## zincblende Si$_{0.5}$Ge$_{0.5}$, boron-antimony pair (BGe–SbSi), an ordered alloy, charge 0, C3v symmetry, local vibrational mode: the highest of 3, 2-fold degenerate
DFT-r2SCAN results
proportion of the vibrational mode's kinetic energy localised on the boron of the defect: 0.81
kinetic energy fraction of the mode localised on the largest contributor of the 3 Si neighbours at 2.09 Å from the defect B: 0.06
fraction of the mode's kinetic energy on a Si atom 2.09 Å from the defect's B atom (2nd largest fraction among 3 such atoms): 0.06
mode KE fraction on one Si at 2.09 Å from defect B (3rd highest of 3 values): 0.06

## beta-silicon carbide, carbon-carbon pair (CSi–CSi), 3C polytype, charge +2, Cs symmetry, local vibrational mode: the 5th highest of 6, mostly of atoms other than the defect's C and C, in a phonon gap
DFT-r2SCAN results
remark: the structure may be metastable in r2SCAN
normalised kinetic energy distribution (KED) weight of the C atom contributing more to the mode out of 2 nearby: 0.18
squared amplitude of the normalized mass-weighted eigenvector on a nearby C atom (smaller value of 2 such atoms): 0.17
mode KE fraction on C at 1.61 Å from the defect C (maximum over 2 such atoms): 0.10
mode localisation by kinetic energy fraction on the more weakly participating of 2 C neighbours 1.61 Å from the defect's C: 0.10
fraction of the mode's kinetic energy on one C atom 1.53 Å from the defect C (largest among 3 such atoms): 0.06
fractional contribution to the mode kinetic energy from one C neighbor 1.48 Å from the defect's C: 0.05

## wurtzite gallium(III) nitride, boron-beryllium pair (B$_{Ga}$–Be$_{i}$), charge 0, C1 but nearly Cs symmetry, local vibrational mode: the highest of 13, mainly a stretch of N-B
DFT-r2SCAN results
proportion of the vibrational mode's kinetic energy localised on the boron of the defect: 0.59
fraction of the mode's kinetic energy on one N atom 1.43 Å from the defect B atom: 0.36
proportion of the vibrational mode's kinetic energy localised on the beryllium of the defect: 0.03
polar angle θ of the displacement relative to c (defect B): 8 °

## zinc-blende InP (F-43m), P on In's site next to a vacancy of In, charge -1, Cs symmetry, local vibrational mode: the 2nd highest of 10 found about its light atoms
DFT-r2SCAN results
remark: further local modes may be missing
proportion of the vibrational mode's kinetic energy localised on the phosphorus of the defect: 0.58
mode KE fraction on P at 2.29 Å from the defect P (maximum over 2 such atoms): 0.13
mode localisation by kinetic energy fraction on the more weakly participating of 2 P neighbours 2.29 Å from the defect's P: 0.09
fractional contribution to the mode kinetic energy from one P neighbor 2.19 Å from the defect's P: 0.06
fractional contribution to the mode kinetic energy from one P neighbor 2.28 Å from the defect's P: 0.05
angular deviation from ⟨110⟩ of the motion of the phosphorus atom in the defect: 9 °

## monoclinic zirconium oxide, scandium-silicon pair (ScZr–SiZr), charge -1, C1 symmetry, local vibrational mode: the 3rd highest of 3, mainly a stretch of O-Si
DFT-r2SCAN results
proportion of the vibrational mode's kinetic energy localised on the silicon of the defect: 0.36
fraction of the mode's kinetic energy on one O atom 1.66 Å from the defect Si atom: 0.29
fraction of the mode's kinetic energy on one O atom 1.65 Å from the defect Si atom: 0.15
fraction of the mode's kinetic energy on one O atom 1.72 Å from the defect Si atom: 0.06
fraction of the mode's kinetic energy on one O atom 1.64 Å from the defect Si atom: 0.04

## cubic yttrium(III) oxide, aluminum-vacancy pair (AlY–VO), charge 0, C1 symmetry, local vibrational mode: the only one found about its light atoms, mostly of atoms other than the defect's Al
DFT-r2SCAN results
remark: may lie within the host's longitudinal optical band
fraction of the mode's kinetic energy on one O atom 1.84 Å from the defect Al atom: 0.18
fraction of the mode's kinetic energy on a nearby O atom: 0.17
proportion of the vibrational mode's kinetic energy localised on the aluminum of the defect: 0.07
fraction of the mode's kinetic energy on one O atom 1.85 Å from the defect Al atom: 0.03

## tungstenite (tungsten disulphide) (P6$_{3}$/mmc), nitrogen-tantalum pair (NS–TaW), 2H polytype, at the measured lattice, charge -1, Cs symmetry, local vibrational mode: the highest of 4
DFT-r2SCAN results
proportion of the vibrational mode's kinetic energy localised on the nitrogen of the defect: 0.92
polar angle θ of the displacement relative to c (defect N): 25 °

## bixbyite In2O3 (Ia-3), Mo on In's site next to interstitial O, charge 0, C1 symmetry, local vibrational mode: the 4th highest of 6, mostly of atoms other than the defect's O
DFT-r2SCAN results
remark: may lie within the host's longitudinal optical band
fraction of the mode's kinetic energy on one O atom 2.65 Å from the defect O atom: 0.02

## rutile germanium oxide (P4$_{2}$/mnm), silicon-vacancy pair (SiGe–VO), charge +2, C2v symmetry, local vibrational mode: the only one, mainly a stretch of O-Si
DFT-r2SCAN results
fraction of the mode's kinetic energy on one O atom 1.66 Å from the defect Si atom: 0.67
proportion of the vibrational mode's kinetic energy localised on the silicon of the defect: 0.14
fraction of the mode's kinetic energy on a nearby O atom: 0.10

## wurtzite zinc(II) oxide (P6$_{3}$mc), lithium-lithium pair (Li$_{Zn}$–Li$_{i}$), charge 0, Cs symmetry, local vibrational mode: the 7th highest of 8, in a phonon gap
DFT-r2SCAN results
remark: the structure may be metastable in r2SCAN
fractional contribution to the mode's kinetic energy from the larger contributor of 2 oxygen atoms 1.95 Å from the defect's lithium: 0.04
mode kinetic energy fraction on the defect Li with the longer nearest-neighbor Li–O distance: 0.03
KE(O)/KE(mode) for O at 1.95 Å from defect Li (lower ratio of 2 such atoms): 0.03

## zincblende boron arsenide, carbon-vacancy pair (CAs–VB), charge 0, C3v symmetry, local vibrational mode: the 3rd highest of 5, mostly of atoms other than the defect's C, 2-fold degenerate, in a phonon gap
DFT-r2SCAN results
remark: another spin is lower in r2SCAN
kinetic energy fraction of the mode localised on the largest contributor of the 3 B neighbours at 1.62 Å from the defect C: 0.23
fraction of the mode's kinetic energy on a B atom 1.62 Å from the defect's C atom (2nd largest fraction among 3 such atoms): 0.18
mode KE fraction on one B at 1.62 Å from defect C (3rd highest of 3 values): 0.14
mode kinetic energy fraction on the top contributor of 5 nearby B atoms: 0.06
modal KE fraction (nearby B, 2nd highest value of 5): 0.05
modal KE fraction (nearby B, 3rd highest value of 5): 0.04

## rocksalt magnesia, boron-lithium pair (BMg–LiMg), charge 0, Cs symmetry, local vibrational mode: the 3rd highest of 4, mostly of atoms other than the defect's B and Li
DFT-r2SCAN results
fraction of the mode's kinetic energy on one O atom 1.43 Å from the defect B atom: 0.35
fractional contribution to the mode's kinetic energy from the larger contributor of 2 oxygen atoms 1.40 Å from the defect's boron: 0.29
KE(O)/KE(mode) for O at 1.40 Å from defect B (lower ratio of 2 such atoms): 0.29
proportion of the vibrational mode's kinetic energy localised on the boron of the defect: 0.04

## w-aluminum nitride, boron-vacancy pair (BAl–VN), charge +2, Cs symmetry, local vibrational mode: the 2nd highest of 2
DFT-r2SCAN results
proportion of the vibrational mode's kinetic energy localised on the boron of the defect: 0.57
fractional contribution to the mode's kinetic energy from the largest contributor of 3 nitrogen atoms 1.53 Å from the defect's boron: 0.12
fractional contribution to the mode's kinetic energy from the 2nd largest contributor of 3 nitrogen atoms 1.53 Å from the defect's boron: 0.08
proportion of the vibrational mode's kinetic energy carried by an N neighbour 1.53 Å away from the B of the defect (3rd greatest share of 3 such neighbours): 0.04
polar angle θ of the displacement relative to c (defect B): 22 °

## diamond-cubic Ge (Fd-3m), S on Ge's site, at the measured lattice, charge 0, C3v symmetry, local vibrational mode: the only one, 2-fold degenerate
DFT-r2SCAN results
remark: the structure may be metastable in r2SCAN; may depend on the cell's size and k-points
proportion of the vibrational mode's kinetic energy localised on the sulfur of the defect: 0.53
kinetic energy fraction of the mode localised on the largest contributor of the 3 Ge neighbours at 2.39 Å from the defect S: 0.08
fraction of the mode's kinetic energy on a Ge atom 2.39 Å from the defect's S atom (2nd largest fraction among 3 such atoms): 0.08
mode KE fraction on one Ge at 2.39 Å from defect S (3rd highest of 3 values): 0.08

## zincblende gallium(III) arsenide (F$\bar{4}$3m), magnesium-lithium pair (Mg$_{Ga}$–Li$_{i}$), charge 0, C2v symmetry, local vibrational mode: the 4th highest of 6
DFT-r2SCAN results
proportion of the vibrational mode's kinetic energy localised on the magnesium of the defect: 0.73
fractional contribution to the mode's kinetic energy from the larger contributor of 2 arsenic atoms 2.51 Å from the defect's magnesium: 0.11
KE(As)/KE(mode) for As at 2.51 Å from defect Mg (lower ratio of 2 such atoms): 0.10
proportion of the vibrational mode's kinetic energy localised on the lithium of the defect: 0.04
angular deviation from ⟨110⟩ of the motion of the magnesium atom in the defect: 1 °

## hexagonal La2O3 (P-3m1), N on O's site next to Zr on La's site, charge 0, at a 4-fold site of O, C3v symmetry, local vibrational mode: the highest of 2, mainly a stretch of Zr-N
DFT-r2SCAN results
proportion of the vibrational mode's kinetic energy localised on the nitrogen of the defect: 0.68
fractional contribution to the mode's kinetic energy from the largest contributor of 3 oxygen atoms 2.79 Å from the defect's nitrogen: 0.08
fractional contribution to the mode's kinetic energy from the 2nd largest contributor of 3 oxygen atoms 2.79 Å from the defect's nitrogen: 0.08
proportion of the vibrational mode's kinetic energy carried by an O neighbour 2.79 Å away from the N of the defect (3rd greatest share of 3 such neighbours): 0.08
kinetic energy fraction of the mode localized on a Zr neighbor at 1.97 Å from the defect N: 0.05
polar angle θ of the displacement relative to c (defect N): 0 °

## zinc-blende GaP (F-43m), N on P's site next to a vacancy of Ga, charge -3, C3v symmetry, local vibrational mode: the highest of 2, 2-fold degenerate
DFT-r2SCAN results
proportion of the vibrational mode's kinetic energy localised on the nitrogen of the defect: 0.92
kinetic energy fraction of the mode localised on the largest contributor of the 3 Ga neighbours at 1.92 Å from the defect N: 0.03
fraction of the mode's kinetic energy on a Ga atom 1.92 Å from the defect's N atom (2nd largest fraction among 3 such atoms): 0.03
mode KE fraction on one Ga at 1.92 Å from defect N (3rd highest of 3 values): 0.03

## diamond (carbon), sulfur-carbon pair (S$_{C}$–C$_{i}$), charge +2, C1 symmetry, local vibrational mode: the 2nd highest of 3 found about its light atoms, mostly of atoms other than the defect's C
DFT-r2SCAN results
fractional contribution to the mode kinetic energy from one C neighbor 1.30 Å from the defect's C: 0.44
normalised kinetic energy distribution (KED) weight of the C atom contributing more to the mode out of 2 nearby: 0.36
squared amplitude of the normalized mass-weighted eigenvector on a nearby C atom (smaller value of 2 such atoms): 0.09
fractional contribution to the mode kinetic energy from one C neighbor 1.45 Å from the defect's C: 0.04